Computed values

Q: What does r2SCAN on HSE06 geometries give for a C-on-Si antisite defect complexed with an Al substitutional on Si in 3C-SiC (space group F-43m) (3C polytype, charge 0, spin 1/2, about Cs symmetry, nucleus: C with 4 Si at 1.88 to 1.89 Å, 2.98 Å from the atom with the most spin, mean of 2 alike) (remark: in a test radical the isotropic part was over 25% off the all-electron value)?
A: The isotropic ¹³C hyperfine coupling constant is 11.3 MHz and the dipolar ¹³C hyperfine coupling constant T (A∥ = a_iso + 2T) is 5.91 MHz.